rev-vdW-DF2 run on the reaction H2* → 2 H* on Ru(0001) precovered with 2.5 (MeCp) per nm², 1.59 nm² cell (remark: this method missed its lab check on clean surfaces' barriers; an adsorbed state may be short-lived) finished: energy barrier for the surface reaction from the adsorbed initial state = 0.00 eV
RPBE//rev-vdW-DF2 run on MoO₂I₂* → MoO₂I* + I* on Mo(110) precovered with 10.7 NH/nm², in-plane cell area 1.12 nm² (remark: the layer rearranges into a higher form than its reference, and a lower one may exist) finished: energy barrier for the surface reaction from the adsorbed initial state = 0.73 eV, apparent activation barrier, referenced to the gas-phase reactant = 0.01 eV, change in apparent activation energy relative to the clean surface, both measured from the gas phase = 3.70 eV